{"compound": "(111) face of β-PbF₂", "system": "reaction Pb* + 2 F* + 2 HBr(g) → Pb vacancy + PbBr2(g) + 2 HF(g) at a top Pb atom (originally bonded to 7 F), simulation cell with a 1.35 nm² cross-section parallel to the surface", "method": "ωB97M-V//r2SCAN+rVV10", "remark": "r2SCAN+rVV10 missed its lab check on which materials etch; may include a rearrangement of the surface; the vacancy's form may be peculiar to r2SCAN+rVV10", "ΔE_rxn per atom removed (overall reaction) [eV]": 1.69}